Calculated properties

Crystal & Space group & Case & Functional & Remark & Result \\
\hline
Rb4PtPdF12 & R-3m & -0.8% biaxial strain in the (0001) plane & rev-vdW-DF2 & - & energy relative to the unstrained cell 0.336 meV/atom; mean in-plane stress, positive in tension -0.339 GPa \\
cubic CsPbBr3 & Pm-3m & +3.6% shear strain between [110] and [001] & PBEsol & - & energy relative to the unstrained cell 0.664 meV/atom; shear stress 0.147 GPa \\
MgZnGe2O6 & R3 & -2% biaxial strain in the (0001) plane & rigid-ion Morse (force field) & - & energy relative to the unstrained cell 12.26 meV/atom; mean in-plane stress, positive in tension -10.26 GPa \\
ordered Sc$_{0.5}$In$_{0.5}$N & R$\bar{3}$m & +2% biaxial strain in the (0001) plane & r²SCAN & - & energy relative to the unstrained cell 13.19 meV/atom; mean in-plane stress, positive in tension 8.513 GPa \\
carbon & Fd$\bar{3}$m & -0.75% biaxial strain in the (111) plane & PBE & - & energy relative to the unstrained cell 2.637 meV/atom; mean in-plane stress, positive in tension -9.579 GPa \\
Ba$_{4}$AlSn$_{3}$ & Pmm2 & +1.2% biaxial strain in the (001) plane & PET-MAD-S 1.6 (machine-learned potential) & - & energy relative to the unstrained cell 2.023 meV/atom; mean in-plane stress, positive in tension 0.677 GPa \\
RuHfSr$_{2}$O$_{6}$ & I4/m, #87 & shear strain of +2.25% between the [110] and [001] directions & MACE-MPA-0 (machine-learned potential) & doubtful: the cells may differ in a second way, such as a distortion that only some of them made, so their differences needn't come from the stated change & energy relative to the unstrained cell 0.489 meV/atom; shear stress 1.064 GPa \\
Ta$_{3}$VO$_{10}$ & Pm & -1% uniaxial strain along [100] & r²SCAN & - & energy relative to the unstrained cell 1.248 meV/atom; uniaxial stress, positive in tension -2.930 GPa \\
WTiO$_{4}$ & P2$_{1}$/c & +2% uniaxial strain along [100] & PET-OMat-S (machine-learned potential) & - & energy relative to the unstrained cell 2.102 meV/atom; uniaxial stress, positive in tension 3.173 GPa \\
HfZr$_{2}$NbO$_{8}$ & I$\bar{4}$ & -3% uniaxial strain along [001] & MACE-MPA-0 (machine-learned potential) & - & energy relative to the unstrained cell 10.39 meV/atom; uniaxial stress, positive in tension -10.11 GPa \\
Ru9Rh & P-6m2 & +2.4% biaxial strain in the (0001) plane & GFN1-xTB (tight binding) & - & energy relative to the unstrained cell 20.81 meV/atom; mean in-plane stress, positive in tension 8.934 GPa \\
tantalum pentoxide & Pmmn & -1.5% biaxial strain in the (001) plane, other dimensions held & PBE & - & energy relative to the unstrained cell 11.90 meV/atom; mean in-plane stress, positive in tension -8.529 GPa \\
Sn2Si3Ge5 & R3m & -4.5% uniaxial strain along [1-100] & SevenNet-l3i5 (machine-learned potential) & - & energy relative to the unstrained cell 11.68 meV/atom; uniaxial stress, positive in tension -3.260 GPa \\
WSeTe & - & 2D sheet, +1.5% biaxial strain in its plane & Stillinger-Weber (force field) & - & energy relative to the unstrained cell 5.817 meV/atom; mean in-plane stress, positive in tension 1.788 N/m \\
ordered Sn$_{0.3}$Si$_{0.7}$ & R3m & -1.6% biaxial strain in the (0001) plane & GFN1-xTB (tight binding) & - & energy relative to the unstrained cell 5.511 meV/atom; mean in-plane stress, positive in tension -2.257 GPa \\
ordered CoSn$_{0.5}$Si$_{0.5}$ & Imm2 & -1% biaxial strain in the (100) plane & MACE-MPA-0 (machine-learned potential) & - & energy relative to the unstrained cell 2.654 meV/atom; mean in-plane stress, positive in tension -2.886 GPa \\
B$_{2}$NP & R3m & -1% biaxial strain in the (0001) plane & GFN1-xTB (tight binding) & - & energy relative to the unstrained cell 2.711 meV/atom; mean in-plane stress, positive in tension -4.943 GPa \\
Hf2ZrS6 & P-3m1 & -0.75% uniaxial strain along [1-100] & PBE+D3(BJ) & - & energy relative to the unstrained cell 0.520 meV/atom; uniaxial stress, positive in tension -1.022 GPa \\
Tl$_{9}$Sb$_{2}$AsS$_{9}$ & P3m1 & +3% biaxial strain in the (11-20) plane & PET-OMAD-S (machine-learned potential) & - & energy relative to the unstrained cell 5.129 meV/atom; mean in-plane stress, positive in tension 0.991 GPa \\
Pt3Zn3Sn2 & Pmm2 & +2% biaxial strain in the (010) plane, other dimensions held & PBEsol & doubtful & energy relative to the unstrained cell 11.03 meV/atom \\
LiCuAg$_{6}$O$_{4}$ & C2 & -1% biaxial strain in the (010) plane & PBE & doubtful: the cells may differ in a second way, such as a distortion that only some of them made, so their differences needn't come from the stated change & energy relative to the unstrained cell -1.294 meV/atom; mean in-plane stress, positive in tension -0.156 GPa \\
CaCdCl$_{4}$ & - & 2D sheet, -1.5% uniaxial strain in its plane, at right angles to a shortest lattice vector & RPBE & - & energy relative to the unstrained cell 0.982 meV/atom; uniaxial stress, positive in tension -0.323 N/m \\
ordered In$_{0.5}$Al$_{0.5}$P & P3m1 & +1% biaxial strain in the (0001) plane, other dimensions held & GFN1-xTB (tight binding) & - & energy relative to the unstrained cell 2.159 meV/atom; mean in-plane stress, positive in tension 1.488 GPa \\
Bi$_{2}$BrICl$_{4}$ & - & 2D sheet, +1% biaxial strain in its plane & PET-OMAD-S (machine-learned potential) & - & energy relative to the unstrained cell 0.522 meV/atom; mean in-plane stress, positive in tension 0.151 N/m \\
Ru2Rh & C2/c & -1.2% uniaxial strain along [001] & PET-OMat-S (machine-learned potential) & - & energy relative to the unstrained cell 2.303 meV/atom; uniaxial stress, positive in tension -4.544 GPa \\
RbLaS2 & R-3m & -1.6% uniaxial strain along [0001] & PBEsol & - & energy relative to the unstrained cell 1.252 meV/atom; uniaxial stress, positive in tension -0.796 GPa \\
SnGe3S4 & C2/m & -3% biaxial strain in the (001) plane & PET-OMat-S (machine-learned potential) & - & energy relative to the unstrained cell 13.61 meV/atom; mean in-plane stress, positive in tension -3.423 GPa \\
MoSiC$_{2}$ & P6$_{3}$mc & +2% biaxial strain in the (0001) plane & MACE-MPA-0 (machine-learned potential) & - & energy relative to the unstrained cell 7.981 meV/atom; mean in-plane stress, positive in tension 5.399 GPa \\
MgCd$_{2}$ZnO$_{4}$ & P3m1 & -2.4% biaxial strain in the (10-10) plane & PBEsol & - & energy relative to the unstrained cell 7.078 meV/atom; mean in-plane stress, positive in tension -3.168 GPa \\
Ti2HfCN2 & Imm2 & -1% uniaxial strain along [100] & PET-OMAD-S (machine-learned potential) & - & energy relative to the unstrained cell 1.322 meV/atom; uniaxial stress, positive in tension -4.119 GPa \\
Mn$_{6}$RuPd & P$\bar{6}$m2 & +0.75% biaxial strain in the (0001) plane & MACE-MPA-0 (machine-learned potential) & - & energy relative to the unstrained cell 1.022 meV/atom; mean in-plane stress, positive in tension 1.692 GPa \\
cuprite (cuprous oxide) & - & +3% biaxial strain in the (111) plane, other dimensions held & PBE & doubtful & energy relative to the unstrained cell 15.99 meV/atom \\